With LAK on r2SCAN geometries, we obtain for an In atom (neighbours O at 2.02, 2.08, 2.13, 2.25 and 2.30 Å; nearest metal Zn at 2.98 Å; 5.04 Å from the defect) at an O vacancy (charge +1; the missing O was bonded to 1 In, 1 Ga and 1 Zn; nearest metals Ga at 1.9 Å, Zn at 2.3 Å, In at 2.5 Å, Zn at 3.2 Å and In at 3.4 Å) in a-InGaZnO₄ (remark: a learned potential made the glass; it may ionize in a larger cell; this form is never the stable one in HSE06) an atomic s spin population ρs in the PAW sphere of 0.008 electrons, a p-projected spin density integrated over the atomic PAW sphere of 0.004 electrons and a spin-up minus spin-down d occupation in the atom's PAW sphere of 0.001 electrons.